When Cs2SeF2Cl4 (I4/mmm, tetragonal) is calculated with r2SCAN+SOC, the directionally averaged hole effective mass (harmonic mean) is 1.853 m0.